Within DFT-r2SCAN, interstitial H in amorphous In-Ga-Zn oxide (In:Ga:Zn = 4:1:1) (174-atom sample no. 7, Fermi level at the conduction band minimum, against ½H2) (remark: a learned potential made the glass; not checked against measurements) is found to have a minimum E_form over sites (q = -1, non-hydride structures omitted at q = -1) of 0.93 eV. An In atom (bonded to 6 O; 3.89 Å from the defect) at an O vacancy holding one H (charge +1; as H on metal; the missing O was bonded to 2 In, 1 Ga and 1 Zn; nearest metals In at 2.0 Å, In at 2.2 Å, Zn at 2.5 Å, Ga at 2.8 Å and Zn at 3.6 Å) in a-In–Ga–Zn–O with cation ratio In:Ga:Zn = 5:1:3 was studied in DFT-r2SCAN (remark: not checked against measurements; a learned potential made the glass; the structure isn't a minimum in HSE06; without the cell's charged background, about 0.2 eV higher per unit of positive charge; with the core hole its sign may differ), where its initial-state In 1s core-level binding energy shift relative to the In average in the defect-free film equals -0.24 eV and its initial-state ΔBE(In 1s) vs. the same atom without the defect equals 0.02 eV. Within BEEF-vdW on rescaled rev-vdW-DF2 geometries, the Ir(100) slab with a single Al-for-Ir substitution at 1.8 Å depth (remark: the same calculation in rev-vdW-DF2 missed its lab check on pure metals; the real surface reconstructs, unlike this one) is found to have a ΔE_sub (Al from Al(s), Ir to Ir(s)) of -1.56 eV and a solute segregation energy (zero at the corresponding site 3.8 Å deep, negative where this site is more stable) of -0.25 eV. nitrogen-deficient layered hexagonal Al0.75Sc0.25N (no buckling allowed) with Zn at a cation fraction of 6.25% compensated by vacancies at 2.08% of the nitrogen positions (0 GPa, Al33Sc12Zn3N47 quasirandom supercell, single configuration) was studied in DFT (LDA) (remark: not checked against measurements), where its energy referenced to the wurtzite polymorph equals 64.2 meV per formula unit.